Simulation summary

Formula  Symmetry  Case  Theory  Remark  Result
cubic scandium trialuminide  Pm-3m  freestanding 2.36 nm thick membrane with (111) surface orientation, made, 10 monolayers  r2SCAN meta-GGA  -  relaxed interlayer spacing (layers 1 and 2 from the top) 2.419 Å; relaxed interlayer spacing (layers 2 and 3 from the top) 2.387 Å; relaxed interlayer spacing (layers 3 and 4 from the top) 2.365 Å
cubic aluminium  Fm-3m  freestanding 5.07 nm thick membrane with (111) surface orientation, made, 22 monolayers  r2SCAN meta-GGA  -  relaxed interlayer spacing (layers 1 and 2 from the top) 2.326 Å; relaxed interlayer spacing (layers 2 and 3 from the top) 2.309 Å; relaxed interlayer spacing (layers 3 and 4 from the top) 2.322 Å
orthorhombic nickel monosilicide  Pnma  freestanding 1.17 nm thick membrane with (010) surface orientation, made, 7 layers of atoms, upper face decorated with ordered fluorine adatoms at an areal density of 3.5 nm⁻²  r2SCAN meta-GGA  -  relaxed interlayer spacing (layers 1 and 2 from the top) 1.518 Å; relaxed interlayer spacing (layers 2 and 3 from the top) 1.656 Å; relaxed interlayer spacing (layers 3 and 4 from the top) 1.655 Å
CoSi  P213  free-standing 1.31 nm thick (100) film, 24 atomic layers, both faces Co/Si-terminated and cut 0.87 Å above the next Co/Si layer  r2SCAN meta-GGA  magnetic here, unlike the bulk, perhaps spuriously  relaxed interlayer spacing (layers 1 and 2 from the top, negative as they have swapped) -0.023 Å; relaxed interlayer spacing (layers 2 and 3 from the top) 0.610 Å; relaxed interlayer spacing (layers 3 and 4 from the top) 0.262 Å